Simulation summary

According to r2SCAN, N on O's site in monoclinic ZrO2 (P21/c) (threefold O site, charge -1) has an off-center displacement of N of 0.04 Å. According to r2SCAN, N<sub>C</sub> in 4H-carborundum (4H, C(h) site, q = +1) has an off-center displacement of N of 0.00 Å.